Calculated properties

r2SCAN gives Sb substituting for Ge (4-fold site) in Sn3Ge3N8 [Imm2] (1 in 6) a computed E_gap (HOMO-LUMO) of 0.000 eV.

PBE predicts that a (11-20)-oriented surface of RuIr [P-6m2, No. 187] (5.4 Å film) (remark: doubtful: it includes the strain energy of another functional's geometry) has a γ_surf of 3.36 J m-2.

r2SCAN+rVV10 gives Ni at the Rh position in RhCo [R-3m, No. 166] (1 in 16) a density of states within about 0.4 eV of the Fermi energy of 1.000 states/eV per atom, a spin polarisation near the Fermi level of -56.45 %, a total magnetic moment per cell of 43.04 Bohr magnetons and a largest single-site spin moment (m_max) of 2.184 Bohr magnetons.

PBEsol gives a (110)-oriented surface of L10 CoPt [P4/mmm, No. 123] (3.8 Å film) a density of states within about 0.2 eV of the Fermi energy of 1.511 states/eV per atom, a spin polarisation near the Fermi level of -78.00 % and a largest single-site spin moment (m_max) of 2.077 Bohr magnetons.

r2SCAN predicts that a (110)-oriented surface of HfTiGe2Si2 [F222, No. 22] (6.4 Å film) has a γ_surf of 1.54 J m-2.

PBEsol predicts that the (110) surface of thortveitite-type Cd2As2O7 [C2/m] (11.1 Å film) (remark: doubtful: it includes the strain energy of another functional's geometry) has a γ_surf of 0.51 J m-2.

PW91 predicts that a (110)-oriented surface of NbC [F-43m, No. 216] (3.4 Å film) has a density of states within about 0.2 eV of the Fermi energy of 1.013 states/eV per atom.

PBE+D3 predicts that a free-standing 2D crystal of MgZnCl4 [P2/m, No. 10] (1 layer) has a VBM depth below vacuum of 7.90 eV.

r2SCAN gives a (110)-oriented surface of TiTaSi4 [C2/m, No. 12] (10.3 Å film) a density of states within about 0.2 eV of the Fermi energy of 0.435 states/eV per atom.

r2SCAN+D4 gives a neutral Ga antisite on the Sb site (site 1 of 6) in Ga2AlSb3 [P3m1, No. 156] (36-atom cell) (remark: doubtful: the moment doesn't fit the electron count, so bands are partly filled on this k-mesh) a computed E_gap (HOMO-LUMO) of 0.000 eV.

PBEsol+D3(BJ)-ATM gives a free-standing 2D crystal of 1T-TiTe2 (1 layer) a formation energy from the elements of -0.51 eV/atom.

SevenNet-0 (machine-learned potential) predicts that SnPb2GeSe2S2 [Pm] has a G_Hill of 11.53 GPa, an E_VRH of 30.76 GPa, a highest Γ-point phonon frequency of the simulation cell of 221.9 1/cm, an isotropic Poisson ratio (VRH) of 0.334, a longitudinal sound velocity vl (polycrystalline) of 2.722 km/s and an isotropic aggregate VS of 1.360 km/s.

PET-OMat-S (machine-learned potential) predicts that Hf at the Nb position in A15 Nb3Al (1 in 24) has a substitution energy of 0.06 eV.

r2SCAN predicts that a (001)-oriented surface of B20 AlPt [P2_13, No. 198] (7.3 Å film) (remark: doubtful: it includes the strain energy of another functional's geometry) has a γ_surf of 1.53 J m-2.

PW91 gives CrAlB3 [Cm] a density of states within about 0.4 eV of the Fermi energy of 0.244 states/eV per atom.

SevenNet-0 (machine-learned potential) gives a neutral Se-on-W antisite in WMoSSe3 [P3m1] (24-atom cell, from the pure elements) (remark: doubtful: it includes the strain energy of another functional's geometry) a formation enthalpy of 4.08 eV.

r2SCAN predicts that a (010)-oriented surface of lautite (CuAsS) [Pnma, No. 62] (7.5 Å film) has an electron work function of 5.18 eV.

PW91 predicts that a (100) slab of ScIn3Te4 (about 8 Å thick, with S for the outermost Te) has a VBM depth below vacuum of 5.67 eV.

PBE gives WPb2 [P6_222, No. 180] a formation energy from the elements of 1.10 eV/atom.

r2SCAN+SOC gives NiZnAl4 [I422, No. 97] a density of states within about 0.4 eV of the Fermi energy of 0.353 states/eV per atom.

PBEsol predicts that Te at the Cl position in a sheet of YCl (1 in 18) (remark: doubtful) has an electron work function of 4.58 eV.

PBEsol predicts that a (100)-oriented surface of InScO3 [C2/m, No. 12] (11.5 Å film) has a VBM depth below vacuum of 6.19 eV.

r2SCAN predicts that a neutral Ti antisite on the Cr site in TiCrC2 [R-3m, No. 166] (28-atom cell) has a density of states within about 0.4 eV of the Fermi energy of 0.481 states/eV per atom.

LDA gives HfGe5N4O6 [Cm, No. 8] (remark: doubtful: it includes the strain energy of another functional's geometry) a formation energy from the elements of -1.44 eV/atom.

PBE gives a (001)-oriented surface of rutile TiO2 (7.4 Å film) a γ_surf of 1.57 J m-2. As measured, TiO2 (rutile, P42/mnm) has a mean surface energy of 2.2 J/m² (surface enthalpy).

PBEsol gives Cl at the Te position in CdHgSTe [R3m, No. 160] (1 in 7) a lattice parameter a of 4.364 angstrom, a unit-cell edge length c of 21.52 angstrom, a mean dopant–neighbour distance over the 4 closest atoms of 2.906 angstrom and a change in cell volume per atom of 0.135 %.

rSCAN gives Pb4Si5Ge3 [P3m1, No. 156] (remark: doubtful: it includes the strain energy of another functional's geometry) a formation energy from the elements of 0.32 eV/atom.

LDA gives a (010)-oriented surface of FeCo2Pt [C2/m, No. 12] (7.7 Å film) a density of states within about 0.2 eV of the Fermi energy of 1.157 states/eV per atom, a spin polarisation near the Fermi level of -55.77 % and a largest single-site spin moment (m_max) of 2.853 Bohr magnetons.

r2SCAN gives Sc substituting for Zr (site 1 of 2) in HfZr2TiSi4 [Pm] (1 in 8) a density of states within about 0.4 eV of the Fermi energy of 0.327 states/eV per atom.

r2SCAN gives a (010)-oriented surface of Ta2O5 [Pmmn, No. 59] (19.7 Å film) a VBM depth below vacuum of 5.88 eV.

r2SCAN+D3(BJ) gives Cd at the Al position in ScAlSe3 [P3m1, No. 156] (1 in 7) a lattice parameter a of 3.856 angstrom, a unit-cell edge length c of 9.623 angstrom, a mean dopant–neighbour distance over the 4 closest atoms of 2.621 angstrom and a change in cell volume per atom of 1.484 %.

PET-OMat-S (machine-learned potential) gives a free-standing 2D crystal of NbW2S6 [Cm, No. 8] (1 layer) (remark: doubtful: it includes the strain energy of another functional's geometry) a formation energy from the elements of -0.91 eV/atom.